formula  system  method  remark  result
aqueous cleavage of the Si-As bond of Si(OH)3-AsH2 (a cluster model of arsenic-doped silicon) by OH⁻  3 further explicit waters, etchant at 1 mol/L, associative path  PBE0-D3(BJ)/SMD//B3LYP-D4  this method missed its lab check  Gibbs energy barrier at 25 °C (largest rise from the reactants or any minimum reached first) 61.8 kJ/mol; log10 of the Eyring rate per bond in s⁻¹ (25 °C, 1 mol/L of etchant) 2.0
charge-compensated Al/Ga co-doped polar orthorhombic Hf0.5Zr0.5O2 (Pca2_1) with Al on 3.12% and Ga on 3.12% of cation sites and vacancies on 1.56% of O sites  stress-free, one quasi-random Hf15Zr15AlGaO63 cell, uniform polarization reversal through the tetragonal structure  r2SCAN+rVV10  the tetragonal structure is distorted  volume per cation site (at the transition state) 33.49 Å³; computed band gap (at the transition state) 4.02 eV